Simulation summary

At the DFT (r2SCAN) level, oxygen vacancy with incorporated hydrogen near the interface between amorphous Al2O3 and the amorphous InGaZnO4 beneath it (2.0 Å into the amorphous Al2O3 from interface 1) (remark: one site in one model; a lower structure may be missing; the passivant doesn't stay bonded at the defect; binding against interstitial H probably comes from the glass's unlike sites, not an attraction; includes a wider rearrangement of the stack; its depth differs with its charge; not checked against measurements) shows a binding energy (positive if bound) relative to interstitial H 5.2 Å into the amorphous Al2O3, Fermi level at mid-gap of amorphous InGaZnO4 of 1.56 eV.